When CoNi2PdSi8 (cobalt nickel palladium silicide) (space group No. 25) is calculated with LAK (remark: doubtful: it includes the strain energy of another functional's geometry), the ΔE_mix vs. Pmmm CoNi3Si8 and Pmmm CoPd3Si8 is 13.81 meV/atom.